DFT results

- ordered MoSn1.5Ge0.5 (Fmm2), in the Mo2Sn3Pb lattice: DFT-HSE06 electronic DOS in a window of about ±0.2 eV centered on the Fermi energy 0.254 states/eV per atom
- RbAuH2 (R-3m): TASK hole effective mass (harmonic mean over directions) 1.242 mₑ